Task: estimate the DFT (r2SCAN) result for Mg₂InY₃Zn₃ in Amm2.
Answer: formation energy -0.43 eV per atom

Task: estimate the r2SCAN+rVV10 result for AgAuPdSn in F-43m.
Answer: formation energy -0.21 eV per atom